{"formula": "amorphous InGaZnO4 of low density (5.53 g/cm³)", "case": "Zn atom (bonded to 4 O; 2.90 Å from the defect) at interstitial H (charge -1; as a hydroxyl; nearest metals In at 2.5 Å, Ga at 2.6 Å, In at 2.8 Å, In at 2.8 Å and Zn at 2.9 Å)", "xc": "LAK on r2SCAN geometries", "remark": "such values missed their lab check; a learned potential made the glass; it may ionize in a larger cell; metals trap two of the electrons, and in HSE06 such forms are almost never as stable as charge +1", "⁶⁷Zn NMR quadrupolar coupling parameter C_Q [MHz]": 28.8}